First-principles data

* In2CrF8 (space group C2/m): r2SCAN+U (remark: elastically unstable) elastic stiffness constant C44 -4.9 GPa, elastic stiffness constant C55 57.6 GPa, elastic stiffness constant C66 19.1 GPa, elastic stiffness constant C15 -34.7 GPa, elastic stiffness constant C25 10.9 GPa, elastic stiffness constant C35 -2.4 GPa
* tetragonal Ca2RhPd3Sn4 (space group P-4m2): r2SCAN elastic stiffness constant C11 106 GPa, elastic stiffness constant C12 58.8 GPa, elastic stiffness constant C13 85.6 GPa, elastic stiffness constant C33 135 GPa, elastic stiffness constant C44 26.7 GPa, elastic stiffness constant C66 18.0 GPa
* triclinic Co3OF5 (space group P-1): r2SCAN+U elastic stiffness constant C44 41.8 GPa, elastic stiffness constant C55 60.9 GPa, elastic stiffness constant C66 77.0 GPa, elastic stiffness constant C14 6.3 GPa, elastic stiffness constant C15 -3.8 GPa, elastic stiffness constant C16 -2.3 GPa
* monoclinic Ta2IrS6 (space group C2/m): r2SCAN+rVV10 elastic stiffness constant C11 43.5 GPa, elastic stiffness constant C12 15.0 GPa, elastic stiffness constant C13 15.3 GPa, elastic stiffness constant C22 180 GPa, elastic stiffness constant C23 37.5 GPa, elastic stiffness constant C33 151 GPa